the aqueous cleavage of the Si-H bond of SiH2(SiH3)-H (a cluster model of silicon) by OH⁻ with N(CH3)4⁺, 3 further explicit waters, etchant at 1 mol/L, its parts already together, associative path by ωB97M-V/SMD//B3LYP-D4 (remark: this method missed its lab check) => free energy of activation ΔG_act (25 °C, max. rise from reactants or any prior minimum) 64.0 kJ/mol, log₁₀(k_TST/s⁻¹) per bond (25 °C, [preassociated etchant] = 1 M) 1.6
the aqueous oxidation of the Si-H bond of Si(SiH3)3-H (a cluster model of silicon) by H2O2, 1 further explicit water, etchant at 1 mol/L, an alternative to the lowest path found, one-step oxidation by r2SCAN-D4/SMD//B3LYP-D4 (remark: this method missed its lab check; a closed shell was kept, though an open one is lower) => free energy of activation ΔG_act (25 °C, max. rise from reactants or any prior minimum) 100.1 kJ/mol
the aqueous cleavage of the Si-O bond of Si(OH)2F-OH by H2PO4⁻, 3 further explicit waters, etchant at 1 mol/L, an alternative to the lowest path found, associative path by ωB97M-V/SMD//B3LYP-D4 (remark: this method missed its lab check) => free energy of activation ΔG_act (25 °C, max. rise from reactants or any prior minimum) 34.2 kJ/mol
B-O bond-breaking reaction of water with the borosilicate glass model B(OH)F-OSi(OH)₃ in aqueous solution (aided by H₃PO₄), extra explicit waters: 3, etchant: 1 M, mechanism: associative by ωB97M-V/C-PCM//B3LYP-D4 (remark: this method missed its lab check; rough, as its top isn't a saddle) => maximum Gibbs energy rise from the reactants or any on- or off-path minimum to a later transition state at 25 °C 52.8 kJ/mol, log10 of the reaction rate per bond in 1/s from the Eyring equation at 25 °C with 1 M etchant 3.5
the aqueous cleavage of the Ge-O bond of GeH(SiH3)2-OH (a cluster model of SiGe) by H2O2 (keeping its O-O bond), 3 further explicit waters, etchant at 1 mol/L, direct path with no adduct by ωB97M-V/C-PCM//B3LYP-D4 (remark: this method missed its lab check) => free energy of activation ΔG_act (25 °C, max. rise from reactants or any prior minimum) 93.6 kJ/mol, log10 of the reaction rate per bond in 1/s from the Eyring equation at 25 °C with 1 M etchant -3.6
aqueous-phase Si–N bond cleavage by H2O in the silicon nitride model cluster Si(OH)₃-NHSi(NH₂)₃, alternative associative route rather than the lowest found, in neat water with 3 additional explicit waters by PBE0-D3(BJ)/SMD//B3LYP-D4 (remark: this method missed its lab check; ωB97M-V's Si-N barriers are far below those from measured etch rates) => free energy of activation ΔG_act (25 °C, max. rise from reactants or any prior minimum) 77.8 kJ/mol
aqueous cleavage of the Si-Si bond of Si(OH)F-Si on an edge of a ten-atom cage cut from silicon and capped with H, as on a (100) face (a cluster model of silicon) by acid hydrolysis with H3O⁺, 3 added explicit waters, c(etchant) = 1 mol/L, direct no-adduct path instead of the lowest path located by ωB97M-V/SMD//B3LYP-D4 (remark: this method missed its lab check; probably too high, as the hydronium must stay beside the bond) => free energy of activation ΔG_act (25 °C, max. rise from reactants or any prior minimum) 124.9 kJ/mol
the aqueous oxidation of the Ge-Si bond of Ge(SiH3)3-SiH3 (a cluster model of SiGe) by H2O2 with F⁻, 3 further explicit waters, etchant at 1 mol/L, its parts already together, an alternative to the lowest path found, multistep oxidation by PBE0-D3(BJ)/SMD//B3LYP-D4 (remark: this method missed its lab check; rough, as a constrained structure stands in for a saddle; ωB97M-V's barriers for Ge and SiGe are far above those from measured etch rates) => free energy of activation ΔG_act (25 °C, max. rise from reactants or any prior minimum) 82.4 kJ/mol
the aqueous cleavage of the Si-As bond of SiH2(OH)-AsH2 (a cluster model of arsenic-doped silicon) by HF with H3O⁺, 3 further explicit waters, etchant at 1 mol/L, its parts already together, associative path by LC-ωPBE-D3(BJ)/SMD//B3LYP-D4 (remark: this method missed its lab check) => free energy of activation ΔG_act (25 °C, max. rise from reactants or any prior minimum) 51.3 kJ/mol, log₁₀(k_TST/s⁻¹) per bond (25 °C, [preassociated etchant] = 1 M) 3.8
the aqueous cleavage of the Si-O bond of Si(OH)3-OC(O)CH3 (a cluster model of deposited SiO2) by OH⁻, 3 further explicit waters, etchant at 1 mol/L, an alternative to the lowest path found, associative path by LC-ωPBE-D3(BJ)/SMD//B3LYP-D4 (remark: this method missed its lab check) => free energy of activation ΔG_act (25 °C, max. rise from reactants or any prior minimum) 56.3 kJ/mol
aqueous-phase scission of the hafnium–oxygen bond in Hf(OH)₃-OHf(OH)₃ (a molecular model for HfO₂) by the F⁻ ion, pathway other than the lowest located, new ligand first coordinates at the metal center, 6 additional waters treated explicitly, 1 molar etchant by r2SCAN-D4/SMD//B3LYP-D4 (remark: this method missed its lab check; the metal has fewer neighbors than in many solids, so may react far more easily than its film; the metal may hold too few waters; ωB97M-V's barriers on metals are below measured ones; forms with a further bridge, which can be much lower, were left out) => free energy of activation ΔG_act (25 °C, max. rise from reactants or any prior minimum) 55.6 kJ/mol
Si–Ge bond cleavage in SiH₂(GeH₃)-GeH₃ (a cluster model of SiGe) by HF in aqueous solution, extra explicit waters: 6, etchant: 1 M, mechanism: associative by LC-ωPBE-D3(BJ)/SMD//B3LYP-D4 (remark: this method missed its lab check; rough, as its top isn't a saddle; ωB97M-V's barriers for Ge and SiGe are far above those from measured etch rates) => free energy of activation ΔG_act (25 °C, max. rise from reactants or any prior minimum) 110.6 kJ/mol, log10 of the reaction rate per bond in 1/s from the Eyring equation at 25 °C with 1 M etchant -6.6
the aqueous cleavage of the In-N bond of InCl2(H2O)-NHIn(OH)2(H2O) (a cluster model of InN) by HCl, 3 further explicit waters, etchant at 1 mol/L, its parts already together, a path on which the metal first binds the new group by PBE0-D3(BJ)/SMD//B3LYP-D4 (remark: this method missed its lab check; the metal has fewer neighbors than in many solids, so may react far more easily than its film; the metal may hold too few waters; ωB97M-V's barriers on metals are below measured ones; forms with a further bridge, which can be much lower, were left out) => free energy of activation ΔG_act (25 °C, max. rise from reactants or any prior minimum) 60.6 kJ/mol, log₁₀(k_TST/s⁻¹) per bond (25 °C, [preassociated etchant] = 1 M) 2.2
the aqueous cleavage of the Sc-N bond of Sc(OH)F(H2O)-NHSc(OH)2(H2O) (a cluster model of ScN) by H3PO4, 3 further explicit waters, etchant at 1 mol/L, a path on which the metal first binds the new group by LC-ωPBE-D3(BJ)/SMD//B3LYP-D4 (remark: this method missed its lab check; the metal has fewer neighbors than in many solids, so may react far more easily than its film; the metal may hold too few waters; ωB97M-V's barriers on metals are below measured ones; forms with a further bridge, which can be much lower, were left out) => maximum Gibbs energy rise from the reactants or any on- or off-path minimum to a later transition state at 25 °C 54.0 kJ/mol, log10 of the reaction rate per bond in 1/s from the Eyring equation at 25 °C with 1 M etchant 3.3
breaking of the Si-O bond in a cluster model of SiGe, Si(GeH₃)₃-OH, by HF with H₃O⁺ participation in the aqueous phase, 3 additional explicit water molecules, 1 M preassociated etchant, associative pathway by ωB97M-V/SMD//B3LYP-D4 (remark: this method missed its lab check; rough, as its top isn't a saddle) => free energy of activation ΔG_act (25 °C, max. rise from reactants or any prior minimum) 39.6 kJ/mol, log₁₀(k_TST/s⁻¹) per bond (25 °C, [preassociated etchant] = 1 M) 5.9
aqueous-phase rupture of the Si-H bond of Si(OSiH₃)₂(SiH₃)-H (Si native oxide cluster) by OH⁻ accompanied by N(CH₃)₄⁺, reactants plus 3 explicit H2O, preformed etchant complex conc. 1 M, associative mechanism, alt. to lowest path found by LC-ωPBE-D3(BJ)/SMD//B3LYP-D4 (remark: this method missed its lab check) => free energy of activation ΔG_act (25 °C, max. rise from reactants or any prior minimum) 35.3 kJ/mol